Computed values

r2SCAN meta-GGA run on AsCl2Gd3S5 [Cc, #9] finished: calculated band gap = 2.42 eV
HSE06 hybrid DFT run on BaS6Y4 [Cmcm, #63] finished: calculated band gap = 0.00 eV
HSE06 hybrid DFT run on Cs2RbGe2Cl7 [C2/m] finished: calculated band gap = 2.57 eV
r²SCAN+rVV10 run on C12H24N2O2 [P21/c] finished: calculated band gap = 5.16 eV
HSE06 hybrid DFT run on CaO7P2Rh [Imma, #74] finished: calculated band gap = 0.00 eV
HSE06 hybrid DFT run on LiBrO3 [P21] finished: calculated band gap = 6.44 eV
HSE06 hybrid DFT run on F8Sb2Zn [C2/m, #12] finished: calculated band gap = 5.77 eV
r²SCAN+rVV10 run on indium(II) selenide (InSe) [C2/m, #12] finished: calculated band gap = 1.53 eV [measured: InSe (γ, R3m): band gap 1.25 eV (single crystal, 298 K, PL peak energy, exfoliated multilayer flake about 20 nm thick, photoluminescence)]
r²SCAN+rVV10 run on Al2La5Te2 [Cmce, #64] finished: calculated band gap = 0.00 eV
r2SCAN meta-GGA run on Co2Ni6Ti [C2/m, #12] finished: calculated band gap = 0.00 eV
HSE06 hybrid DFT run on CsRhGe [P4/nmm] finished: calculated band gap = 0.00 eV
r²SCAN+rVV10 run on I4SrYb [P2/m, #10] finished: calculated band gap = 0.84 eV
HSE06 hybrid DFT run on (C4H4N2)(C6H2O2F4) [P-1, #2] finished: calculated band gap = 2.86 eV
r²SCAN+U run on AgBaF7Fe [Cc, #9] finished: calculated band gap = 1.38 eV
GW (G0W0@r²SCAN) run on BiLuO3 [R3c, #161] finished: calculated band gap = 4.54 eV
r2SCAN meta-GGA run on AlPdTm [Pnma, #62] (remark: 4f levels left out) finished: calculated band gap = 0.00 eV
r2SCAN meta-GGA run on Sc2FeRu3 [R-3m] finished: calculated band gap = 0.00 eV
HSE06 hybrid DFT run on As2Ca2Zn [Cmc2_1, #36] finished: calculated band gap = 1.56 eV
HSE06 hybrid DFT run on Cs2TcBr4Cl2 [C2/m] finished: calculated band gap = 2.91 eV
r²SCAN+U run on Bi2NiCoO6 [P21/c] finished: calculated band gap = 0.00 eV
HSE06 hybrid DFT run on C10H6CuN6O8 [P-1] finished: calculated band gap = 3.69 eV
HSE06 hybrid DFT run on CuNaNpTe3 [Cmcm, #63] finished: calculated band gap = 1.13 eV
r2SCAN meta-GGA run on As2Pd3Sr [C2/m, #12] finished: calculated band gap = 0.00 eV
HSE06 hybrid DFT run on Ba4La4Cu4O9(BO3)3 [Pmm2] finished: calculated band gap = 0.00 eV
r2SCAN meta-GGA run on N4Na2O12Pd [P2_1/c, #14] finished: calculated band gap = 2.19 eV
HSE06 hybrid DFT run on CdTcF6 [R-3] finished: calculated band gap = 4.19 eV
HSE06 hybrid DFT run on F12K2SrV3 [C2/m, #12] finished: calculated band gap = 0.93 eV
HSE06 hybrid DFT run on O8ReScW [P3m1, #156] finished: calculated band gap = 4.71 eV
HSE06 hybrid DFT run on BaTaAsO6 [P312] finished: calculated band gap = 4.11 eV
r²SCAN+rVV10 run on Cl4F6PSb [P4/n, #85] finished: calculated band gap = 5.25 eV
GW (G0W0@r²SCAN) run on Ba2O16Zr7 [R-3, #148] finished: calculated band gap = 5.77 eV
r2SCAN meta-GGA run on Cs2F6KSc [Fm-3m, #225] finished: calculated band gap = 7.90 eV